Computed values

Compound	Symmetry	Case	Method	Remark	Result
monoclinic HfO2(001) with 7.6 bridging OH nm⁻²	-	etch step HCl(g) → Cl (on 1 Hf) + H (on 1 O) (HCl splitting its H-Cl bond, starting over Hf and O), 1.06 nm² cell	ωB97M-V//r²SCAN+rVV10	not checked against measurements	adsorption energy of the unreacted molecule (negative = exothermic) -0.31 eV; reaction energy referenced to the separated reactants -1.64 eV
*CH3CHCH2 → *CH2CHCH2 + *H over Ni(111)	-	-	harmonic transition-state theory on optB88-vdW//rev-vdW-DF2	the same calculation in rev-vdW-DF2 missed its lab check on barriers	log10 of the forward rate constant in s⁻¹ at 200 °C 8.5; log10 of the forward rate constant in s⁻¹ at 300 °C 9.3; log10 of the forward rate constant in s⁻¹ at 400 °C 9.9; log10 of the site-normalized backward rate constant in s⁻¹ at unit coverages, 300 °C 7.4; log10 γ at 300 °C, γ = reaction probability per gas-surface collision 0.0
cubic NiAl	Pm-3m	tantalum on an aluminum site at an antiphase domain boundary lying on (110), with a shift of 1/2[1-11], after sliding sideways from the ideal structure	r2SCAN meta-GGA	not checked against measurements	ΔE_seg (site adjacent to the fault plane, nearest position, negative = segregation favored) -0.198 eV
SiO2(101) (α-cristobalite, starting termination 4.9 F/nm², then O → 2 F at 1.8 sites/nm²)	-	reaction O(surface) + F2(g) → 2 F(surface) + 1/2 O2(g), 1.63 nm² cell	r²SCAN+rVV10	not checked against measurements	average reaction energy from zero to this coverage -3.93 eV
orthorhombic HfZrO4	Cmmm	point defect Pb_Hf	DD-RSH-CAM	spin-orbit coupling matters here, and is left out	transition level ε(0/−2) measured from the VBM 3.70 eV; transition level ε(0/−2) measured down from the CBM 2.75 eV
α-GeTe	R3m	point defect Zn_Ge, in the growth that favours it most, with chemical potentials relative to the elements of -1.07 eV for Zn and -0.08 eV for Ge	r²SCAN+rVV10 with HSE06 band edges	not checked against measurements	energy of formation for net charge 0 with the electron chemical potential at the VBM 0.60 eV; defect formation energy E^f for a mid-gap Fermi level 0.60 eV
one Cl atom replacing one O atom in amorphous In-Ga-Zn oxide (In:Ga:Zn atomic ratio 2:3:1)	-	at an O site originally bonded to Ga at 1.86 Å, Zn at 2.05 Å, In at 2.10 Å, In at 2.30 Å, Fermi level at the conduction band minimum, against ½Cl2 and ½O2	r2SCAN meta-GGA	a learned potential made the glass; not checked against measurements; one site in one model; the ion has left its site, so it's more like an interstitial near a neutral vacancy	charged-state formation energy (q = -1) 3.21 eV
attack of aqueous F⁻, accompanied by NH4⁺, that breaks the Si–Si bond of the Si cluster model SiH(SiH3)2-SiH3	-	3 further explicit waters, etchant at 1 mol/L, its parts already together, associative path	PBE0-D3(BJ)/SMD//B3LYP-D4	this method missed its lab check	free energy of the pre-reaction complex with respect to the isolated reactants at 25 °C 29.2 kJ/mol; free energy of the Si–F bond-forming transition state TS1 relative to the isolated reactants at 25 °C 73.5 kJ/mol; free-energy difference at 25 °C (first intermediate, an adduct, minus separated reactants) 63.7 kJ/mol; Gibbs energy of the second transition state relative to the separated reactants (Si-O forms and Si-Si breaks, 25 °C) 132.3 kJ/mol; free energy of intermediate 2, with the bond cleaved and a new group on the centre, relative to the isolated reactants at 25 °C 131.1 kJ/mol; Gibbs free energy of TS3 (H transfer) relative to the separated reactants at 25 °C 126.8 kJ/mol
clean TiN(100) surface	-	(benzene)(1,3-cyclohexadiene)ruthenium adsorbed, 1.16 nm² cell, gas at 10 Pa	transition-state theory on r²SCAN+rVV10	not checked against measurements; the adsorbed molecule has a nearly broken bond	lg θ_eq for molecular adsorption at 250 °C, with no reactions considered -3.4
initially bare diamond(100), with symmetric dimers (2×1), after adsorbing 23.7 O per nm²	-	reaction O(g) → O(surface), 1.01 nm² cell	r²SCAN+rVV10	this method missed its lab check on metals; a rebuilt layer, which a real surface needn't reach; r2SCAN+rVV10's magnetism here may be an artefact	average reaction energy from zero to this coverage -5.40 eV
gaseous ZnPh2	-	name: diphenylzinc	ωB97M-V//ωB97X-D3(BJ)	not checked against measurements; the ion is at best metastable	AEA -0.03 eV; vertical detachment energy of the anion 0.92 eV
CFBrI + Br channel of gas-phase CFBr2I dissociation	-	-	PBE0-D3(BJ)//ωB97X-D3(BJ)	not checked against measurements	bond dissociation energy at 0 K 2.40 eV